Simulation summary

compound, symmetry, theory, remark, highest-frequency Γ mode without LO–TO splitting [cm⁻¹]
BeMg3SeTe3, "P3m1, trigonal", r²SCAN, without LO-TO splitting, 453